Simulation summary

Within r2SCAN, the (001) facet of Ga2Fe3Mn3 (P-4m2, no. 115) is found to have a surface energy of 1.8 J/m².
ordered Mg0.4Hg0.2Zn0.4Se (I-4m2, no. 119) was studied in HSE06, where its calculated least direct gap equals 1.92 eV.
YBa7O8 (Fm-3m, no. 225) was studied in r2SCAN+rVV10, where its volume equals 20 Å³ per atom.
Tl2S3 (C2/c) was studied in HSE06, where its calculated band gap equals 1.4 eV.
The (001) facet of dicobalt germanide (Co2Ge) (Pnma, no. 62) was studied in RPBE, where its work function equals 4.4 eV.
Cu2CdGeTeSe3 (Cm) was studied in r2SCAN+rVV10, where its volume equals 24 Å³ per atom.
Cs3Mn2Br7 (I4/mmm) was studied in r2SCAN+rVV10, where its magnetic moment equals 0.0 μB per atom.
Within HSE06, Al2CaSb2O7 (R32, no. 155) is found to have a calculated least direct gap of 4.70 eV, a calculated band gap with spin-orbit coupling of 4.35 eV, a density of 4.07 g/cm³ and an energy above competing phases of 43 meV/atom.
Within HSE06, Ta3PrO9 (P2_1/m, no. 11) (remark: 4f levels left out) is found to have a calculated least direct gap of 4.92 eV and a calculated band gap with spin-orbit coupling of 4.68 eV.
Within HSE06, TcLa16O16Se3S8 (Cm, no. 8) is found to have a calculated band gap of 1.9 eV.
SnSb2Te3 (P3m1, no. 156) was studied in r2SCAN, where its density equals 6.23 g/cm³, its energy above competing phases equals 7 meV/atom and its cohesive energy equals 2.68 eV/atom.
HfPbO4 (I4_1/a, no. 88) was studied in r2SCAN+rVV10, where its surface energy of the lowest termination of (001) equals 1.212 J/m².
Within HSE06, as a correction to r2SCAN+rVV10, the (001) facet of ZrTl2Te3 (P2_1/m, no. 11) is found to have an ionisation energy by HSE06 of 3.64 eV and an electron affinity by HSE06 of 3.41 eV.
CuSi2Sb3 (Cc, no. 9) was studied in r2SCAN, where its volume equals 26 Å³ per atom.
Within r2SCAN, CdDy5 (Cmmm, no. 65) is found to have a bulk modulus of 45 GPa.
Within HSE06, AlAsO3 (R-3) is found to have a least vertical distance from the electrons' band to the next, near its edge, in HSE06, up to 5 eV of 0.39 eV.